DFT results

[r2SCAN+rVV10] otherwise H-covered Si(001)-2×1, reaction GeCl4(g) → GeCl3* + Cl* (dissociative adsorption) at neighbouring atoms of two dimers in one row (bare Si and bare Si), 2.36 nm² cell: zero-point correction to E_a from the adsorbed state = -0.01 eV, ZPE contribution to the saddle-point energy relative to the separated reactants = 0.00 eV, zero-point correction to E_ads before reaction = 0.01 eV, zero-point energy correction to the reaction energy from the separated reactants to the product = 0.03 eV